Simulation summary

D03 Fe3Ga was studied in LAK, where its magnetic moment per atom equals 2.10 Bohr magnetons per atom.
Cu4O3 (No. 141) was studied in PBE0 (remark: in its own antiferromagnetic order), where its magnetic moment per atom equals 0.00 Bohr magnetons per atom.
green phase BaDy2CuO5 was studied in PBE+D3 (remark: in its own antiferromagnetic order; 4f moments left out), where its magnetic moment per atom equals 0.00 Bohr magnetons per atom.
Within vdW-DF3-opt2, CeRu4P12 (No. 204) is found to have a magnetic moment per atom of 0.00 Bohr magnetons per atom.